{"compound": "amorphous SiO2 with an areal OH density of 4.1 groups/nm²", "system": "reaction O-H* + HfCl4 → O-HfCl3* + HCl (first ligand exchange), 1.45 nm² cell", "method": "rev-vdW-DF2//r²SCAN+rVV10", "remark": "not checked against measurements; one patch of a glass that a learned potential made; the reference surface relaxed to a lower form", "E_ads before reaction (negative = bound) [eV]": -1.02, "reaction energy from separated reactants to separated products [eV]": -0.41, "product-complex energy relative to the separated reactants (products adsorbed, not yet desorbed) [eV]": -0.70, "desorption energy of the volatile product [eV]": 0.29}
{"compound": "Si(100)-(2×1), with one F on each dimer atom", "system": "etch step (*Si)2(*SiF)Si• + IF5(g) → (*Si)2(*SiF)SiF + IF4(g) (the dangling bond taking F from IF5), 1.18 nm² cell", "method": "HSE06-D3(BJ)//r²SCAN+rVV10 with a ωB97M-V cluster correction", "remark": "not checked against measurements", "E_ads before reaction (negative = bound) [eV]": -0.51, "reaction energy from the separated reactants to the separated products [eV]": -1.78, "final-state energy before desorption, relative to the separated reactants [eV]": -2.20, "energy to desorb the gaseous product [eV]": 0.42}